Calculated properties

r2SCAN predicts that an As dangling bond (backed by two Ga and one In) with Se in place of the As near the interface of Al2O3 on In0.5Ga0.5As(110) (interface 1 (upper (110) face of In0.5Ga0.5As under Al2O3), 0.6 Å into In0.5Ga0.5As) (remark: one site in one model; the defect moves or rebonds away from this site; not checked against measurements) has a passivation reaction energy (negative if exothermic) exchanging atoms with trigonal Se and grey As (Fermi level at mid-gap of In0.5Ga0.5As) of -0.62 eV.